- orthorhombic NiMoB2 (Pnma): r²SCAN B0 277 GPa